DFT results

When a surface Ru atom (bonded to O and 9 Ru, and to Cl of the adsorbate; 1.1 Å below the adsorbate-free surface's top heavy atom; one of 2 alike) beside reacted SnCl4 (split into Cl3Sn (on O and Ru) and Cl (on Ru)) on Ru(0001) surface with a 1/4 ML p(2×2) oxygen adlayer in hcp hollow sites (coverage = 0.99/nm2) is calculated with r²SCAN+rVV10 (remark: other products may be lower), the bond length Ru-O is 2.02 Å, the shortest bond length Ru-Ru is 2.55 Å, the longest bond length Ru-Ru is 2.86 Å and the bond length Ru-Cl (to the adsorbate) is 2.51 Å.